## Sn5Se7 (C2/m)
HSE06 hybrid DFT results
density: 5.73 g/cm³
energy above competing phases: 41 meV/atom